Calculated properties

At the r2SCAN level, zirconium tin oxide (ZrSnO4) [Cmmm, No. 65] shows a density of 6.06 g/cm³ and a cohesive energy of 6.15 eV/atom.